DFT results

Compound & Symmetry & System & Method & Remark & Result \\
\hline
YCu$_4$In & F-43m & - & PET-OMat-S (machine-learned potential) & - & volume 15.8 Å³/atom \\
RbHTe & P21/m & - & r²SCAN & - & ΔE$_f$ -0.65 eV/atom \\
TiWSi$_2$O$_8$ & Pmm2 & 2 + 2 superlattice & MS1 & - & N(E) within ~0.4 eV of E$_F$ 0.245 states/eV per atom; spin polarization around the Fermi energy 34.23 %; largest atomic spin magnetic moment 0.619 Bohr magnetons \\
HfNiCuAl & P-3m1 & - & PET-OMat-S (machine-learned potential) & - & Voigt–Reuss–Hill shear modulus 66.40 GPa; modulus of elasticity (Hill average) 171.8 GPa; C$_{11}$ 231.6 GPa; C$_{12}$ 97.99 GPa; C$_{13}$ 88.00 GPa; C$_{33}$ 238.5 GPa \\
MnPtNi$_2$ & I-4m2 & - & GGA-PBEsol & not the ground state & total magnetic moment per atom 0.78 Bohr magnetons per atom \\
CaNiPdGeSi & P4/nmm & 1 + 1 superlattice & GGA-PBEsol & - & computed electronic band gap 0.00 eV \\
Pd$_2$Te & P6$_3$/mmc & - & GGA-PBEsol & - & volume 18.9 Å³/atom \\
BaCdSb$_2$ & P4/nmm & - & GGA-PBEsol & - & volume 30.7 Å³/atom \\
AlTe & P63/mmc & - & r²SCAN & - & volume 25.1 Å³/atom \\
NbWB$_4$ & R-3m & 2 + 2 superlattice & r²SCAN & - & N(E) within ~0.4 eV of E$_F$ 0.247 states/eV per atom \\
chalcopyrite copper aluminum sulfide & - & - & BEEF-vdW & - & median of the energy distribution of optical transitions 6.324 eV \\
AgCd$_5$ & P4/mmm & - & LDA & - & N(E) within ~0.4 eV of E$_F$ 0.361 states/eV per atom \\